First-principles data

With DFT-r2SCAN, we obtain for the recoil ejection of GeO from the surface of O/Ge(100) at a coverage of 6.3 nm⁻² (substrate initially bare with p(2×2) buckled dimers) (kick along the outward normal to the group GeO as a whole with ligands that it shared with its neighbours, which has 1 Ge-O and 1 O-Ge bonds to the surface and whose Ge is outermost, 1.28 nm² cell at 0 K) (remark: Bader's method divides the host's own bonds unreliably) a Bader partial charge on the recoil germanium atom before it is kicked of 1.22 e and a mean Bader charge on the bonded Ge neighbors before the kick of 1.66 e.